DFT results

Q: What does rMS-RPBEl give for ZrNiSi in I4/mmm?
A: The density of states within about 0.2 eV of the Fermi energy is 0.674 states/eV per atom.

Task: estimate the HSE result for the (112̄0) surface of Sc₂Au₄ZnGa in R3̄m, #166 (6.9 Å thick) (remark: doubtful).
Answer: density of states within about 0.2 eV of the Fermi energy 0.370 states/eV per atom

Task: estimate the optB88-vdW result for CdSn2As2 in R-3m.
Answer: density of states within about 0.2 eV of the Fermi energy 0.280 states/eV per atom

Q: What does r²SCAN give for the (112̄0) surface of PdAuIn in R3̄m, #166 (8.8 Å thick)?
A: The density of states within about 0.2 eV of the Fermi energy is 0.320 states/eV per atom.

Task: estimate the rev-vdW-DF2 result for the (001) surface of ZrNi₂Ge₃ in I4/mmm, #139 (11.9 Å thick).
Answer: density of states within about 0.2 eV of the Fermi energy 0.645 states/eV per atom

Task: estimate the DFT-LDA result for MnZrS₃ in P2₁/m, #11.
Answer: density of states within about 0.2 eV of the Fermi energy 0.344 states/eV per atom, spin polarization P close to the Fermi level 51.64 % and maximum local spin moment 4.000 μB

Q: What does r²SCAN give for the (100) surface of Ti₃MoIr₂ in Cmmm, #65 (8.7 Å thick)?
A: The density of states within about 0.2 eV of the Fermi energy is 0.657 states/eV per atom.

Q: What does optB88-vdW give for the (010) surface of NbPdSi in Pnma, #62 (7.5 Å thick)?
A: The density of states within about 0.2 eV of the Fermi energy is 0.763 states/eV per atom.

Task: estimate the HSE06+D3(BJ) result for an isolated sheet of IrPt₂S₆ in C2/m, #12 (1L nanosheet).
Answer: density of states within about 0.2 eV of the Fermi energy 0.423 states/eV per atom

Q: What does r²SCAN give for the (100) surface of Ba₈Ca in I4/mmm, #139 (12.8 Å thick) (remark: doubtful: the cells may differ in a second way, such as a distortion that only some of them made, so their differences needn't come from the stated change)?
A: The density of states within about 0.2 eV of the Fermi energy is 1.734 states/eV per atom.

Q: What does vdW-DF give for the (11-20) surface of Hf2InC in R3m (4.9 Å film)?
A: The density of states within about 0.2 eV of the Fermi energy is 0.784 states/eV per atom.

Task: estimate the r²SCAN result for YZrN₂ in R3̄m, #166.
Answer: density of states within about 0.2 eV of the Fermi energy 0.233 states/eV per atom and avg. Fermi velocity vF 8.392 10⁵ m/s

Q: What does r²SCAN give for the (110) surface of Sc₅PtAu₄ in P4/mmm, #123 (9.4 Å thick) (remark: doubtful)?
A: The density of states within about 0.2 eV of the Fermi energy is 0.753 states/eV per atom.

Task: estimate the r2SCAN+SOC result for Ta2CN in Cmc21.
Answer: density of states within about 0.2 eV of the Fermi energy 0.510 states/eV per atom

Task: estimate the r2SCAN+SOC result for Sc₄Pt₂CuZn in R3̄m, #166.
Answer: density of states within about 0.2 eV of the Fermi energy 0.544 states/eV per atom

Q: What does r²SCAN give for Sc₂CoSiGe in C2/m, #12?
A: The density of states within about 0.2 eV of the Fermi energy is 0.578 states/eV per atom.